Formula & Space group & System & Functional & Surface formation energy [J m⁻²] \\
\hline
La$_8$PtAu$_2$ & #12 & (110) surface plane, 15.0 Å thick film & DFT (r2SCAN) & 0.8 \\